First-principles data

When the aqueous cleavage of the In-N bond of In(OH)2(H2O)-NH2 (a cluster model of InN) by OH⁻ (3 further explicit waters, etchant at 1 mol/L, hydrolysis) is calculated with ωB97M-V/SMD//B3LYP-D4 (remark: this method missed its lab check; the change with temperature is unreliable; the metal has fewer neighbors than in many solids, so may react far more easily than its film; the metal may hold too few waters; ωB97M-V's barriers on metals are below measured ones), the Gibbs energy barrier at 80 °C (largest rise from the reactants or any minimum reached first) is 27.4 kJ/mol and the log10 of the Eyring rate per bond in s⁻¹ (80 °C, 1 mol/L of etchant) is 8.8.